Task: estimate the r2SCAN result for an O atom (bonded to 2 In and 2 Ga; to 2 In and 1 Ga without the defect; 2.75 Å from the defect) at an O vacancy holding two H (charge 0; as two H on metals; the missing O was bonded to 1 In, 1 Ga and 1 Zn; nearest metals Ga at 1.7 Å, Zn at 1.8 Å, In at 2.7 Å, Zn at 2.8 Å and In at 3.5 Å) in low-density amorphous structure of InGaZnO4 at 5.24 grams per cubic centimetre (remark: such values missed their lab check; a learned potential made the glass).
Answer: quadrupole coupling C_Q of ¹⁷O 2.32 MHz and field-gradient asymmetry η 0.78